Computed values

crystal	case	theory	remark	thermodynamic threshold energy at 0 K [eV]
gas-phase electron–ReO3(NH2) collision process yielding the ReO2(NH2)⁺ fragment ion, a neutral O atom and 2 free electrons	-	CCSD(T)//ωB97X-D3(BJ)	not checked against measurements; some of this molecule's thresholds have a large triples correction	14.73
TaH⁻ formation by electron attachment to gas-phase Ta(O)H with loss of a neutral oxygen atom	-	B2GP-PLYP-D3(BJ)//ωB97X-D3(BJ)	not checked against measurements; a ground state's spin is unsure	7.52
the gas-phase dissociative ionization e⁻ + CClI3 → CClI2 + I⁺ + 2 e⁻	-	B2GP-PLYP-D3(BJ)//ωB97X-D3(BJ)	this method's mean absolute error is over its lab check's limit	11.92
dissociative electron attachment to gas-phase RhH(PF3)4 producing RhH(PF3)3⁻ and PF3	-	PBE0-D3(BJ)//ωB97X-D3(BJ)	not checked against measurements	-0.57
loss of O⁻ from TaOF2 on gas-phase electron attachment to leave neutral TaF2	-	CCSD(T)//ωB97X-D3(BJ)	not checked against measurements; a ground state's spin is unsure	6.62
the gas-phase dissociative ionization e⁻ + FeBr(CO)2 → Fe(CO)2 + Br⁺ + 2 e⁻	-	r²SCAN-D4//ωB97X-D3(BJ)	not checked against measurements; the double hybrid and the other functionals disagree; a ground state's spin is unsure	15.65
gas-phase dissociative electron attachment e⁻ + PbMe4 → PbMe3 + CH3⁻	-	B2GP-PLYP-D3(BJ)//ωB97X-D3(BJ)	not checked against measurements	2.43
the gas-phase dissociative electron attachment e⁻ + CuF2 → CuF⁻ + F	-	r²SCAN-D4//ωB97X-D3(BJ)	not checked against measurements	2.51
gas-phase dissociative ionization e⁻ + VEtCl3 → VEtCl2 + Cl⁺ + 2 e⁻	-	ωB97M-V//ωB97X-D3(BJ)	not checked against measurements	16.15
the gas-phase dissociative ionization e⁻ + SiFClBr2 → SiFClBr⁺ + Br + 2 e⁻	-	r²SCAN-D4//ωB97X-D3(BJ)	not checked against measurements	12.04
gas-phase dissociative ionization e⁻ + Htfac → CH3C(O)CHCCF3⁺ (as loosely held pieces) + OH + 2 e⁻	parent molecule: trifluoroacetylacetone (enol)	r²SCAN-D4//ωB97X-D3(BJ)	-	12.93
gas-phase dissociative electron attachment e⁻ + RhCp(C2H4)(CO) → RhCp(C2H4)⁻ + CO	-	PBE0-D3(BJ)//ωB97X-D3(BJ)	not checked against measurements	1.23
gas-phase dissociative electron attachment e⁻ + CH2FCH=CH2 → CH2FCCH2⁻ (as loosely held pieces) + H	parent molecule: 3-fluoropropene	PBE0-D3(BJ)//ωB97X-D3(BJ)	not checked against measurements	2.45
gas-phase electron–GeFI2 collision process yielding the GeFI⁺ fragment ion, a neutral I atom and 2 free electrons	-	ωB97M-V//ωB97X-D3(BJ)	not checked against measurements	9.99
the gas-phase dissociative electron attachment e⁻ + Si(CH2SiMe3)F3 → Si(CH2SiMe3)F2⁻ + F	-	r²SCAN-D4//ωB97X-D3(BJ)	not checked against measurements	5.37
the gas-phase dissociative ionization e⁻ + GeOI2 → GeOI⁺ (rearranged) + I + 2 e⁻	-	r²SCAN-D4//ωB97X-D3(BJ)	not checked against measurements	10.48
gas-phase ion-pair formation e⁻ + CHCl=CHCl → CHCl⁺ + CHCl⁻ + e⁻	parent molecule: (Z)-1,2-dichloroethylene	ωB97M-V//ωB97X-D3(BJ)	not checked against measurements	14.46
gas-phase ion-pair formation e⁻ + Si(NMe2)(OMe)3 → Si(NMe2)(OMe)2⁺ + OCH3⁻ + e⁻	-	r²SCAN-D4//ωB97X-D3(BJ)	not checked against measurements	9.26
loss of H⁻ from RhH(CO)3 on gas-phase electron attachment to leave neutral Rh(CO)3	-	PBE0-D3(BJ)//ωB97X-D3(BJ)	not checked against measurements	2.33
the gas-phase dissociative ionization e⁻ + AsClBr → AsCl + Br⁺ + 2 e⁻	-	PBE0-D3(BJ)//ωB97X-D3(BJ)	not checked against measurements	14.44
Ir(CO)⁻ formation by electron attachment to gas-phase IrF(CO) with loss of a neutral fluorine atom	-	PBE0-D3(BJ)//ωB97X-D3(BJ)	not checked against measurements; includes a large, rough spin-orbit shift	3.00
the gas-phase dissociative ionization e⁻ + Ni(CO)2(thf) → Ni(CO)(thf)⁺ + CO + 2 e⁻	thf: tetrahydrofuran	r²SCAN-D4//ωB97X-D3(BJ)	not checked against measurements; the double hybrid and the other functionals disagree	8.38
gas-phase dissociative ionization e⁻ + SiH2(vinyl) → SiH2 + C2H3⁺ + 2 e⁻	-	B2GP-PLYP-D3(BJ)//ωB97X-D3(BJ)	not checked against measurements	11.82
the gas-phase dissociative ionization e⁻ + RhO3 → RhO2⁺ + O + 2 e⁻	-	r²SCAN-D4//ωB97X-D3(BJ)	not checked against measurements	13.60
the gas-phase dissociative electron attachment e⁻ + IrO2I2 → IrOI2⁻ + O	-	ωB97M-V//ωB97X-D3(BJ)	not checked against measurements; unsure, as CCSD(T) disagrees	0.20
loss of Cl⁻ from ZrCl4(AsH3) on gas-phase electron attachment to leave neutral ZrCl3(AsH3)	-	B2GP-PLYP-D3(BJ)//ωB97X-D3(BJ)	not checked against measurements	1.30
gas-phase dissociative ionization e⁻ + isoprene → CH3CCH2⁺ + C2H3 + 2 e⁻	parent molecule: 2-methyl-1,3-butadiene	ωB97M-V//ωB97X-D3(BJ)	-	12.12
gas-phase dissociative electron attachment e⁻ + AlCl(OiPr) → AlCl + OiPr⁻	-	B2GP-PLYP-D3(BJ)//ωB97X-D3(BJ)	not checked against measurements	1.18
the gas-phase ion-pair formation e⁻ + ZrF(NMe2)2 → ZrF(NMe2)⁺ + NMe2⁻ + e⁻	-	PBE0-D3(BJ)//ωB97X-D3(BJ)	not checked against measurements	9.62
dissociative electron attachment to gas-phase Mn(OH)(CO)3 producing Mn(CO)3⁻ and OH	-	ωB97M-V//ωB97X-D3(BJ)	not checked against measurements; the double hybrid and the other functionals disagree; a ground state's spin is unsure; spin-contaminated	3.08
electron-induced dipolar dissociation of gaseous TaO(OH) into O⁻ and Ta(OH)⁺	-	PBE0-D3(BJ)//ωB97X-D3(BJ)	not checked against measurements; a ground state's spin is unsure	13.39
gas-phase dissociative electron attachment e⁻ + AlMe2(SiH3) → AlMe2⁻ + SiH3	-	PBE0-D3(BJ)//ωB97X-D3(BJ)	not checked against measurements	2.14